[DFT (LDA)] wurtzite AlN with Mg on 8.33% of the cation sites and Ti on 8.33% of the cation sites, (0001) film at 0% biaxial strain, one quasi-random Al40Mg4Ti4N48 cell, uniform polarization reversal through the layered hexagonal structure (remark: the same calculation in r2SCAN+rVV10 missed its lab check; real films switch at far lower fields): intrinsic coercive field from the maximum slope of the switching path, forward = 27.9 MV/cm, homogeneous-switching coercive field from the path's steepest slope, backward = 26.9 MV/cm
[DFT-r2SCAN] wurtzite Al0.83Sc0.17N with Lu on 8.33% of the cation sites, stress-free, one quasi-random Al36Sc8Lu4N48 cell, uniform polarization reversal through the layered hexagonal structure (remark: the same calculation in r2SCAN+rVV10 missed its lab check; real films switch at far lower fields): intrinsic coercive field from the maximum slope of the switching path, forward = 20.1 MV/cm, homogeneous-switching coercive field from the path's steepest slope, backward = 19.6 MV/cm